DFT results

Q: What does MACE-MPA-0 (machine-learned potential) give for a neutral Ir monovacancy (VIr) in Fe4IrCoSi2 (P-4m2) (32-atom cell, from the pure elements)?
A: The formation enthalpy is 1.51 eV.

Q: What does HSE06 give for Ca2TiIr3 (P63/mmc)?
A: The density of states within about 0.4 eV of the Fermi energy is 0.511 states/eV per atom.

Q: What does r2SCAN+SOC give for NbAuIn (P6_3/mmc)?
A: The density of states within about 0.4 eV of the Fermi energy is 0.826 states/eV per atom.

Task: estimate the MS-B86bl result for a (0001)-oriented film of Ru4Co (about 11 Å thick ({111} on the underlying cubic axes), with Fe for the outermost Ru) (remark: doubtful).
Answer: net magnetic moment μ 1.54 μB per atom

Q: What does r2SCAN give for the (11-20) face of ScPdGa (P-6m2) (8.7 Å film)?
A: The ⟨d_NN⟩ is 2.607 Å, the z_max − z_min of the slab's atomic positions is 6.920 Å and the shortest interatomic distance is 2.471 Å.

Q: What does HSE06 give for a Pt atom occupying a Ni lattice site (PtNi) (12-fold site) in ordered Ni2Ge0.5Si0.5 (P4mm) (1 in 16)?
A: The energy of substitution is 0.10 eV.

Task: estimate the r2SCAN+SOC result for Ta2W (Cmcm).
Answer: density of states within about 0.2 eV of the Fermi energy 0.823 states/eV per atom

Q: What does PBEsol+DMFT give for the (111) surface of Co (Fm-3m) (10.0 Å film)?
A: The long-time d-shell moment in the paramagnet (maximum over sites) is 0.931 μB, the largest instantaneous d-electron local moment is 1.671 μB and the quasiparticle mass enhancement 1/Z is 2.344.

Task: estimate the PET-MAD-S 1.6 (machine-learned potential) result for the (1 1 0) face of Cd2SPo (I-42d) (8.9 Å film).
Answer: surface energy per unit area 0.33 J/m²

Q: What does PET-OMAD-S (machine-learned potential) give for Pb3Sn3Se2Te4 (C2/m)?
A: The VRH shear modulus G is 22.31 GPa, the polycrystalline Young's modulus (Hill) is 56.90 GPa and the Poisson's ratio (Voigt–Reuss–Hill average) is 0.275.

Task: estimate the PBEsol result for V5Si (Cmmm) (remark: without LO-TO splitting).
Answer: highest-frequency Γ mode without LO–TO splitting 393 1/cm

Task: estimate the HSE06 result for the (1 0 0) face of ScRhSi3 (Cmmm) (7.8 Å film).
Answer: calculated band gap 0.00 eV

Task: estimate the r2SCAN+rVV10 result for CaMnCl4 (P2/m).
Answer: net magnetic moment μ 0.83 μB per atom

Q: What does PET-OMat-S (machine-learned potential) give for a Cd atom occupying a Mg lattice site (CdMg) (site 2 of 5) in Mg14InSn (P4/mmm) (1 in 28)?
A: The energy of substitution is -0.27 eV.

Q: What does HSE06 give for Sc2PS (Pmmn)?
A: The calculated band gap is 0.00 eV.

Q: What does HSE06 give for the (1 0 0) face of CeRu2P2 (I4/mmm) (6.0 Å film)?
A: The calculated band gap is 0.00 eV.